DFT results

1. amorphous InGaZnO4, Ga atom (bonded to 5 O; 3.57 Å from the defect) at interstitial H (charge -1; as H on metal; nearest metals Ga at 1.9 Å, In at 1.9 Å, Ga at 3.2 Å, Ga at 3.2 Å and Ga at 3.4 Å): HSE06 on r²SCAN geometries (remark: such values missed their lab check; a learned potential made the glass; usually not the lowest form at this charge; includes a lasting rearrangement of the glass) quadrupole coupling C_Q of ⁷¹Ga -20.0 MHz